Computed values

r2SCAN + SOC gives FeO6SbZn2 [#146] an orbital magnetic moment of iron with spins along [−0.04 1 0.01] of 0.016 μB and an orbital magnetic moment of iron with spins along [1 0.52 0.16] of 0.015 μB. r2SCAN + SOC predicts that MnSbZr [#62] has a Mn orbital moment for magnetization along the b axis of 0.031 μB, a Zr orbital moment for magnetization along the c axis of 0.005 μB and a Mn orbital moment for magnetization along the c axis of 0.032 μB. r2SCAN + SOC predicts that FeLa3MnS7 [#173] has a Mn orbital moment for magnetization along the c axis of 0.007 μB, a Fe orbital moment for magnetization along the c axis of 0.034 μB, a manganese orbital moment m_orb for S ∥ a of 0.007 μB and an iron orbital moment m_orb for S ∥ a of 0.034 μB. r2SCAN + SOC predicts that AlFe8Nb3 [#156] has an Al orbital moment for magnetization along the c axis of -0.003 μB and an aluminum orbital moment m_orb for S ∥ a of -0.003 μB. r2SCAN + SOC predicts that CoNi5Pt6 [#71] has a Co orbital moment for magnetization along the b axis of 0.071 μB and a Co orbital moment for magnetization along the c axis of 0.078 μB. r2SCAN + SOC predicts that FeN2Se2 [C2/m] has an orbital magnetic moment of iron with spins along [1 0 0.71] of 0.066 μB, an orbital magnetic moment of selenium with spins along [1 0 0.71] of 0.003 μB, an orbital moment μ_L of Fe with magnetisation parallel to [2 0 −1] of 0.073 μB and an orbital moment μ_L of Se with magnetisation parallel to [2 0 −1] of 0.001 μB. r2SCAN + SOC gives CrPd2Pt9 [#123] a Pd orbital moment for magnetization along the c axis of -0.011 μB and a palladium orbital moment m_orb for S ∥ a of -0.016 μB. r2SCAN + SOC predicts that Ni4PtTi [#191] has a Ni orbital moment for magnetization along the c axis of 0.032 μB and a nickel orbital moment m_orb for S ∥ a of 0.033 μB.